{"compound": "(113) As4 Ba2 Fe3 Pd1 surface", "space_group": "P42/mcm", "method": "r²SCAN", "E_vac − EF [eV]": 3.75}
{"compound": "(01-11) Au1 Ni2 Pd2 surface", "space_group": "P-3m1", "method": "r²SCAN", "E_vac − EF [eV]": 4.96}
{"compound": "(310) Cr4 Pd1 surface", "space_group": "I4/m", "method": "r²SCAN+rVV10", "E_vac − EF [eV]": 4.03}
{"compound": "(111) Ta3 W1 surface", "space_group": "P4/mmm", "method": "r²SCAN", "E_vac − EF [eV]": 4.45}
{"compound": "(01-13) Al9 Mn1 Si2 surface", "space_group": "P-3m1", "method": "r²SCAN", "E_vac − EF [eV]": 4.18}
{"compound": "Zr5Pt3C", "space_group": "P63/mcm", "system": "(10-12) surface", "method": "r²SCAN", "E_vac − EF [eV]": 3.98}
{"compound": "(010) Bi1 Sc2 Te1 surface", "space_group": "Pbcm", "method": "r²SCAN", "E_vac − EF [eV]": 4.13}
{"compound": "Mn4Pt2Cu2N", "space_group": "P4/mmm", "system": "(111) surface", "method": "r²SCAN", "E_vac − EF [eV]": 4.02}